{"formula": "ZrMoCr", "sg": "Imma", "xc": "r2SCAN", "average QTAIM atomic volume of Zr [Å^3]": 15.2, "average QTAIM atomic volume of Mo [Å^3]": 21.0, "average QTAIM atomic volume of Cr [Å^3]": 15.4}
{"formula": "Fe2(C2O4)(HPO4)2·2H2O", "sg": "P-1, triclinic", "xc": "r2SCAN+U+rVV10", "effective density of states at the valence band edge at room temperature [per cm³]": 2.2e+21, "splitting between the top valence band and the next same-spin band [eV]": 0.07}
{"formula": "GaIrRhMg", "sg": "F-43m, cubic", "xc": "r2SCAN", "gallium 4p occupation number per atom": 2.4, "occupied Ga 4p band center relative to the Fermi level [eV]": -3.84}
{"formula": "Cm3Os2O10", "sg": "P-1, triclinic", "xc": "r2SCAN", "theoretical E_g [eV]": 0.0}
{"formula": "RePr3O8", "sg": "P21/c, monoclinic", "xc": "r2SCAN", "shear elastic modulus [GPa]": 57.4, "modulus of elasticity [GPa]": 152, "Poisson's ratio σ": 0.32, "ρ [g cm⁻³]": 7.46, "bulk modulus B [GPa]": 137, "elastic anisotropy (universal index)": 0.52}
{"formula": "Ca3LaSb3", "sg": "P213", "xc": "r2SCAN+rVV10", "energy separation between the two highest valence bands [eV]": 0.00}
{"formula": "AuPd12La4", "sg": "Im-3m, cubic", "xc": "r2SCAN", "remark": "metallic, and in good metals electrons carry most of the heat", "ratio of bulk to shear moduli (K/G)": 4.90, "v_l [km s⁻¹]": 3.86, "shear-wave speed c_s [km s⁻¹]": 1.55, "average sound velocity [km s⁻¹]": 1.75, "Θ_D [K]": 195, "minimum lattice thermal conductivity κ_min [W/mK]": 0.54}
{"formula": "Al5PtMg", "sg": "P4/mmm, tetragonal", "xc": "r2SCAN", "Pt 5d contribution to N(E_F) in states per eV per Pt atom": 0.15, "Al 3p contribution to N(E_F) in states per eV per Al atom": 0.24}
{"formula": "CuLuCsSe3", "sg": "P21/m, monoclinic", "xc": "r2SCAN+rVV10", "volume [Å^3/atom]": 29}
{"formula": "PuICl", "sg": "P3m1", "xc": "r2SCAN+rVV10", "zz component of the I electric-field-gradient tensor in its principal axis system [×10²¹ V/m²]": 5.31, "EFG asymmetry parameter η at the I site": 0.00, "unsigned quadrupole coupling constant (QCC) of I [MHz]": 88.3, "maximum iodine nuclear quadrupole resonance (NQR) frequency [MHz]": 26.5, "zz component of the Cl electric-field-gradient tensor in its principal axis system [×10²¹ V/m²]": -0.65, "EFG asymmetry parameter η at the Cl site": 0.00}
{"formula": "CaLaY2Ru", "sg": "P4/mmm", "xc": "r2SCAN", "remark": "metallic, and in good metals electrons carry most of the heat", "ratio of bulk to shear moduli (K/G)": 2.16, "v_l [km s⁻¹]": 3.93, "shear-wave speed c_s [km s⁻¹]": 2.11, "average sound velocity [km s⁻¹]": 2.35, "Θ_D [K]": 217, "minimum lattice thermal conductivity κ_min [W/mK]": 0.43}
{"formula": "NaTl3Cu4Te2O12", "sg": "C2/m", "xc": "HSE06", "highest Cu on-site moment magnitude within atom-centered spheres [μ_B]": 0.73, "highest O on-site moment magnitude within atom-centered spheres [μ_B]": 0.13}
{"formula": "Ba2In3Sn2", "sg": "C2/m", "case": "119Sn Mössbauer spectrum", "xc": "r2SCAN", "Sn Mössbauer isomer shift with respect to CaSnO3 or SnO2 [mm/s]": 2.24, "quadrupolar splitting for Sn [mm/s]": 0.81, "zz component of the Sn electric-field-gradient tensor in its principal axis system [×10²¹ V/m²]": -9.55, "EFG asymmetry parameter η at the Sn site": 0.40}
{"formula": "PbCsAsBr6", "sg": "P312, trigonal", "xc": "r2SCAN+rVV10", "theoretical direct gap E_g^dir [eV]": 3.13, "theoretical band gap including spin-orbit coupling [eV]": 2.82}
{"formula": "CuPt2Ca2", "sg": "C2/c, monoclinic", "xc": "r2SCAN", "free-carrier plasma energy without interband screening [eV]": 3.66, "smallest principal Drude plasma energy ħω_p [eV]": 3.28, "solar absorptance at zero transmittance [%]": 48, "daylight transmission at 10 nm thickness [%]": 34, "energy width ΔE of the hyperbolic window [eV]": 0.00, "average interband dielectric loss factor ε″ over the 800–2500 nm band": 26}
{"formula": "Ni5Ti3P4", "sg": "Pm, monoclinic", "xc": "r2SCAN", "N(E_F) [per eV per atom]": 0.46}